When iron diantimonide (FeSb₂) in I4/mcm (+0.5% [001] uniaxial strain) is calculated with DFT (PBEsol), the mean transverse strain is -0.094 %.
When 21R-silicon carbide (-2% [1-100] uniaxial strain) is calculated with DFT (PBEsol), the mean transverse strain is 0.321 %.
We ran DFT (PBE) on RuNiAl₂ in P4mm (+0.5% [001] uniaxial strain) and found that its mean transverse strain is -0.142 %.
We ran r2SCAN meta-GGA on SbFeO3 in R3m (-0.75% uniaxial strain along [0001]) and found that its mean transverse strain is 0.091 %.
When ScInN₂ in P4/mmm (-2% [110] uniaxial strain) is calculated with DFT (PBEsol), the mean transverse strain is 0.595 %.
When Ta₃AlC₂ MAX phase (+1% [1-100] uniaxial strain) is calculated with DFT (PBE), the mean transverse strain is -0.230 %.
When GaAlN₂ in P3m1 (-1.5% [11-20] uniaxial strain) is calculated with DFT-LDA, the mean transverse strain is 0.369 %.
When ScAlN₂ in P3m1 (+0.75% [0001] uniaxial strain) is calculated with r2SCAN meta-GGA, the mean transverse strain is -0.239 %.
We ran DFT (PBEsol) on VSi₅C₆ in P-4m2 (+2.25% [001] uniaxial strain) and found that its mean transverse strain is -0.620 %.
We ran PBE+D3(BJ) on VSnS₃Se in P3m1 (-3.6% [1-100] uniaxial strain) and found that its mean transverse strain is 1.098 %.
When VNbCB in R3m (+1% uniaxial strain along [0001]) is calculated with DFT (PBE), the mean transverse strain is -0.271 %.
When LiSbTe₂ in P-3m1 (-3% [0001] uniaxial strain) is calculated with DFT (PBEsol), the mean transverse strain is 0.758 %.
When Cr₃Fe₃Ni₂C₂ in P-4m2 (-0.8% [110] uniaxial strain) is calculated with DFT (PBEsol) (remark: doubtful), the mean transverse strain is 0.238 %.
We ran DFT (PBEsol) on cadmium tin phosphide (CdSnP₂) in R3m (-1.6% [1-100] uniaxial strain) and found that its mean transverse strain is 0.602 %.
When TaMo₃As₄ in P-6m2 (+2% [0001] uniaxial strain) is calculated with DFT (PBE), the mean transverse strain is -0.771 %.
We ran DFT (PBE) on Cd₂Mn₂SeTe₃ in P3m1 (+1% [1-100] uniaxial strain) and found that its mean transverse strain is -0.361 %.
When WMoC in P3m1 (-4.5% [1-100] uniaxial strain) is calculated with DFT (PBEsol), the mean transverse strain is 1.245 %.
We ran DFT (PBEsol) on MgCdTe₂ in P-4m2 (-2.4% [001] uniaxial strain) and found that its mean transverse strain is 0.966 %.
We ran r2SCAN meta-GGA on AuCu₅Sn₆ in P-3m1 (+0.75% [0001] uniaxial strain) and found that its mean transverse strain is -0.186 %.
When CoNiTe₂ in P-3m1 (+2% [0001] uniaxial strain) is calculated with DFT (PBE), the mean transverse strain is -0.589 %.
We ran DFT (PBEsol) on CoPtNi in P3m1 (-0.75% uniaxial strain along [11-20]) and found that its mean transverse strain is 0.213 %.
When CrFeGa₂ in P4/mmm (+2.4% [110] uniaxial strain) is calculated with DFT (PBE), the mean transverse strain is -0.602 %.
We ran DFT (PBE) on CdSn₃S₄ in R-3m (+1.5% [0001] uniaxial strain) and found that its mean transverse strain is -0.481 %.
When WMoS₂Se₂ in P3m1 (-1% [11-20] uniaxial strain) is calculated with PBE+D3(BJ), the mean transverse strain is 0.168 %.